gas-phase dissociation ZnMe(hmds)⁻ → Zn(hmds) + CH3⁻, hmds: bis(trimethylsilyl)amido
functional: ωB97M-V//ωB97X-D3(BJ)
remark: not checked against measurements; the ion is at best metastable
dissociation energy D_0: 3.12 eV

tricarbonyl(1,3-cyclohexadiene)ruthenium adsorbed on Si(100)-(2×1), with one Cl on each dimer atom, molecularly adsorbed at 0.85 per nm²
functional: r²SCAN+rVV10
deformation energy of the substrate: 0.00 eV
energy cost of distorting the adsorbate from its free geometry to its adsorbed geometry: 0.00 eV
interaction energy of adsorbate and substrate frozen in their adsorbed geometries: -0.45 eV
change in nonlocal dispersion energy on adsorption: -0.33 eV

amorphous Si₃N₄ with 4.3×10¹⁴ cm⁻² NH₂ and 4.3×10¹⁴ cm⁻² NH, MoO2Cl2 adsorbed on a full inhibitor layer of 1,2-ethanedithiol (bound by ethanedithiol + NH2* → C2H5S2* + NH3; 3.4 per nm²), lateral cell area: 1.16 nm²
functional: r²SCAN+rVV10
remark: one patch of a glass that a learned potential made; the reference layer relaxed to a lower form; the slab has a lower form
d_min(Mo_molecule–S_inhibitor): 2.92 angstrom
h(Mo) of the precursor above the uppermost heavy atom of the unperturbed layer: 1.5 angstrom
total Bader charge of the adsorbed molecule: -0.16 e

InGaZnO4 (R3m) with Ce on 25% of the In sites (3.1×10²¹ cm⁻³), crystal with Ga and Zn in separate layers, periodic array of neutral dopants, at the undoped r2SCAN lattice, no spin-orbit coupling
functional: TASK on r²SCAN geometries
remark: not checked against measurements; dopant states pin the Fermi level, so the carrier count is an estimate
host-core-aligned shift of the valence band maximum (VBM) with doping: -0.002 eV
valence-band-edge spectral weight after doping: 98 %
VBM weight on Ce: 0.2 %
valence-band-edge spin splitting ΔEv (minority − majority): 0.001 eV
host-core-aligned shift of the conduction band minimum (CBM) with doping: 0.280 eV
band-unfolding weight of the CBM state: 88 %

4H-SiC in P63mc, Li on C's site, on the 2a site with 4 Si neighbours at a mean 1.89 Å
functional: HSE06
remark: a further charge may be stable
highest stable charge q: 3 e
lowest charge state that is stable: -1 e

the gas-phase dissociative electron attachment e⁻ + HfEtCl3 → HfCl3⁻ + C2H5
functional: CCSD(T)//ωB97X-D3(BJ)
remark: not checked against measurements
reaction threshold energy from thermochemistry at 0 K: 1.72 eV

CH3I adsorbed on Si-terminated C54-TiSi2(111)
functional: rev-vdW-DF2
remark: this method missed its lab check
energy of adsorption (negative = exothermic): -0.57 eV
formation energy (gas-phase references: CH₄, HI, H₂): 0.09 eV

Si vacancy with added H near the interface of SiO2 on the polar faces of 4H-SiC, 3.2 Å deep in 4H-SiC, interface 1, Si-face (0001) 4H-SiC/SiO₂
functional: r²SCAN
remark: one site in one model; not checked against measurements
ΔEr for passivation at EF = (Ec + Ev)/2 of 4H-SiC (atoms exchanged with H₂ molecules, negative = exothermic): -1.84 eV

alpha-cristobalite SiO₂ (101) surface carrying 4.9 × 10¹⁴ single silanols/cm², band of the symmetric N-C stretch of CH3 bonded to N (mixed with the rock of CH3 bonded to N; 2 modes per cell) at the reacting site after the step O-H* + HfCp(NMe2)3 → O-Hf(C5H5)(NMe2)2* + HNMe2, lateral cell size 1.6 nm²
functional: rev-vdW-DF2
remark: the product may have lower forms
average bond length for the stretching mode: 1.463 angstrom

CH₂CH(a) → C₂H₂(a) + H(a) on the Pt(111) facet
functional: harmonic transition-state theory on r²SCAN+rVV10//rev-vdW-DF2
remark: the same calculation in rev-vdW-DF2 missed its lab check on barriers
log₁₀ of the forward rate constant kf (s⁻¹) at 200 °C: 6.8
log₁₀ of the forward rate constant kf (s⁻¹) at 300 °C: 7.9
log₁₀ of the forward rate constant kf (s⁻¹) at 400 °C: 8.7
common logarithm of the rate constant of the back reaction in s⁻¹ per site, at 300 °C and unit coverages: 5.2

gas-phase dissociation GaCpMe2⁻ (rearranged) → GaMe2⁻ + Cp
functional: ωB97M-V//ωB97X-D3(BJ)
remark: not checked against measurements
dissociation energy D_0: 2.05 eV

dissociative electron attachment to gas-phase Ta(GeH₃)Cl₄ producing TaCl₄⁻ and GeH₃
functional: B2GP-PLYP-D3(BJ)//ωB97X-D3(BJ)
remark: not checked against measurements; a ground state's spin is unsure
reaction threshold energy from thermochemistry at 0 K: 0.29 eV